[PBEsol ΔSCF on r2SCAN+rVV10 geometries] amorphous SiO2 bearing 4.1 OH groups per square nanometer, C atom (in CH3Al; bonded to 3 H and Al) of the adsorbed product of the step O-H* + O-AlMe2* → (O)2AlMe* + CH4 (earlier: AlMe3 monomer binds at O-H and loses Me as CH4), areal coverage of 0.69 per square nanometer (remark: not checked against measurements; one small patch, and a learned potential made the glass; the surface is metastable, as it has a lower form; the product may have lower forms): C 1s core-level shift with respect to C bound to 3 H and Al in gaseous TMA = 0.68 eV